{"compound": "CaAg4In", "space_group": "F-43m", "method": "r²SCAN", "permittivity at 633 nm (ε1)": -18, "permittivity at 633 nm (ε2)": 25}
{"compound": "Au₂Ca₃Ga", "space_group": "P4/mmm", "method": "r²SCAN", "permittivity at 633 nm (ε1)": -7.1, "permittivity at 633 nm (ε2)": 4.9}
{"compound": "Al₂Au₁₀Sr", "space_group": "Fmmm", "method": "r²SCAN", "permittivity at 633 nm (ε1)": -16, "permittivity at 633 nm (ε2)": 18}
{"compound": "FeRh₂Ru", "space_group": "I4/mmm", "method": "r²SCAN", "permittivity at 633 nm (ε1)": -28, "permittivity at 633 nm (ε2)": 51}
{"compound": "Ir₃MnNp₂", "space_group": "R3̄m", "method": "r²SCAN", "permittivity at 633 nm (ε1)": -3.8, "permittivity at 633 nm (ε2)": 30}
{"compound": "AsBa₂Rh", "space_group": "Amm2", "method": "r2SCAN+rVV10", "permittivity at 633 nm (ε1)": 6.0, "permittivity at 633 nm (ε2)": 16}
{"compound": "Ir₂LaZn₉", "space_group": "I4₁/amd", "method": "r²SCAN", "permittivity at 633 nm (ε1)": -6.5, "permittivity at 633 nm (ε2)": 19}
{"compound": "PtSnTi₆", "space_group": "Pm3̄", "method": "r²SCAN", "permittivity at 633 nm (ε1)": -11, "permittivity at 633 nm (ε2)": 18}